DFT results

Formula  Theory  Volume per atom [A^3/atom]
V2CGe MAX phase  r2SCAN  11.7